First-principles data

Within HISS, Sc substituting for Si (Sc_Si) in 3C-silicon carbide (spin magnetic moments of 1 and 0 μB in charge states 0 and -1, respectively) (remark: such values missed their lab check) is found to have a vertical emission energy for radiative electron capture at charge state 0 of 1.38 eV, a vertical defect-to-conduction-band transition energy, initial charge -1 of 2.47 eV, a vertical emission energy for radiative capture of a hole by the defect in charge state -1 of 0.28 eV and a vertical valence-band-to-defect transition energy, initial charge 0 of 1.38 eV.

Within hybrid DFT (HSE06), the Nb–In complex (Nb_Hf–In_Hf) in monoclinic hafnium oxide [P21/c, #14] (total magnetic moment 1 μB for q = -1 and 2 μB for q = -2, metastable configuration at q = -1) (remark: the pair isn't bound at some charges; the host also self-traps holes; such energies were too low in their lab check) is found to have a vertical emission energy for radiative capture of a hole by the defect in charge state -2 of 3.86 eV and a vertical valence-band-to-defect transition energy, initial charge -1 of 5.65 eV.